When a neutral yttrium vacancy defect in trigonal YSc3Al2N6 in P-3m1 (48-atom cell) is calculated with DFT-r2SCAN, the mean outward displacement of first-shell atoms from the defect site is 0.078 Å and the largest atomic shift in the host crystal is 0.110 Å.
When carbon incorporated on the nitrogen sublattice in cubic V3Ga2N in P4132 (12.5% C) is calculated with DFT-PBEsol, the near-Fermi-level density of states (DOS, window half-width ≈ 0.4 eV) is 0.616 states/eV per atom.
When niobium incorporated on the tantalum sublattice (next to 7 Al, 5 Cu, 1 Ta and 3 W) in monoclinic Ta3WCu4Al4 in Cm (1 in 9) is calculated with DFT-r2SCAN, the unit-cell edge length a is 8.462 Å, the lattice constant b is 5.005 Å, the c lattice constant is 7.992 Å, the ⟨dNN⟩ (dopant site, 16-fold coordination) is 2.922 Å and the per-atom volume change ΔV/V0 is 0.118 %.
When WRu5Al4 in P4/mmm is calculated with MACE-MPA-0 (machine-learned potential), the softest optical mode frequency at q = 0 (negative if unstable) is 70.30 cm⁻¹.
When a (100) slab of tetragonal SrRhGa in P4/nmm (8.7 Å film) is calculated with optB88-vdW (remark: doubtful: it includes the strain energy of another functional's geometry), the specific surface energy is 1.1 J/m^2.
When lead incorporated on the indium sublattice in cubic MnRh2In in Fm-3m (1 in 8) is calculated with DFT-PBEsol (remark: not the ground state), the near-Fermi-level density of states (DOS, window half-width ≈ 0.4 eV) is 0.631 states/eV per atom, the spin polarization P close to the Fermi level is 63.08 % and the largest atomic spin magnetic moment is 3.689 μ_B.
We ran SCAN on P substituting for S (site 2 of 2) in Zr3S2Se4 in P3m1 (25% P) and found that its calculated HOMO-LUMO energy gap ΔEHL is 0.000 eV.
When orthorhombic Ti3MoGa2 in Cmmm is calculated with PET-OMAD-S (machine-learned potential), the atomic volume is 15 Å³ per atom.